First-principles data

One impact of a neutral 25 eV He atom on bare W(100) (incident along the normal, on a line that passes 0.70 Å from W at the top and 1.64 Å from W 1.5 Å below the top, slab at 0 K, at the moment of the greatest force on the projectile) was studied in r²SCAN+rVV10 on r²SCAN geometries (remark: not checked against measurements; one trajectory, not a mean), where its system potential energy measured from that of the unperturbed target and the free projectile equals 15.09 eV.
Within PBEsol on r²SCAN geometries, one impact of a neutral 6.8 eV Xe atom on pristine Pt(111) (snapshot at maximum force on the projectile, 30° off normal, 0 K slab, initial line of flight 1.76 and 1.02 Å from two outermost-layer Pt atoms) (remark: not checked against measurements; one trajectory, not a mean) is found to have a system potential energy measured from that of the unperturbed target and the free projectile of 2.00 eV.
One impact of a neutral 15 eV Ar atom on clean Si(100)-p(2×2) with buckled dimers (incident along the normal, on a line that passes 1.79 Å from Si at the top and 0.84 Å from Si 1.4 Å below the top, slab at 0 K, at the moment of the greatest force on the projectile) was studied in r²SCAN (remark: not checked against measurements; one trajectory, not a mean), where its system potential energy measured from that of the unperturbed target and the free projectile equals 5.70 eV.
Within PBEsol on r²SCAN geometries, one impact of a neutral 5 eV O atom on bare m-HfO<sub>2</sub>(-111) surface (incident along the normal, on a line that passes 0.80 Å from O 1.2 Å below the top and 1.59 Å from Hf 1.2 Å below the top, slab at 0 K, at the moment of the greatest force on the projectile) (remark: not checked against measurements; one trajectory, not a mean) is found to have a system potential energy measured from that of the unperturbed target and the free projectile of 1.75 eV.